{"formula": "non-crystalline SiO₂ with 4.1 surface OH groups per square nanometer", "case": "tetrakis(ethylmethylamido)hafnium adsorbed on a full inhibitor layer of (dimethylamino)trimethylsilane (bound by SiMe3(NMe2) + H* → SiC3H9* + C2H7N; 2.8 per nm²), cell footprint 1.45 nm², gas pressure set to 10 Pa", "xc": "transition-state theory on rev-vdW-DF2//r2SCAN+rVV10", "remark": "not checked against measurements; one patch of a glass that a learned potential made; the slab has a lower form; with estimated vibrations", "log₁₀ of the equilibrium fractional surface coverage of the undissociated molecule at 250 °C, reactions excluded": -11.5}
{"formula": "Ru (0001), bare", "case": "RuO4 adsorbed on a full inhibitor layer of (dimethylamino)trimethylsilane (bound by SiMe3(NMe2) → SiC5H14N* + ½ H2; 1.9 per nm²), less one molecule per cell,, cell footprint 1.57 nm², gas pressure set to 10 Pa", "xc": "transition-state theory on optB88-vdW//r2SCAN+rVV10", "remark": "not checked against measurements; with estimated vibrations", "log₁₀ of the equilibrium fractional surface coverage of the undissociated molecule at 250 °C, reactions excluded": 0.0}
{"formula": "amorphous Si3N4 with 4.3 NH2 and 4.3 NH per nm²", "case": "tetrakis(dimethylamido)titanium adsorbed, 1.16 nm² cell, gas at 10 Pa", "xc": "transition-state theory on rev-vdW-DF2//r2SCAN+rVV10", "remark": "not checked against measurements; one patch of a glass that a learned potential made; the slab has a lower form", "log₁₀ of the equilibrium fractional surface coverage of the undissociated molecule at 250 °C, reactions excluded": -7.3}